Simulation summary

Calculations on an interstitial N2 molecule in amorphous In-Ga oxide (In:Ga = 1:1) (mean over sites beside voids) with HISS (remark: a learned potential made the glass; not checked against measurements; a lower hop is often missed; one hop doesn't show how mobile it is) yield a lowest single-hop barrier (charge 0, N2 moves to another place) of 2.15 eV.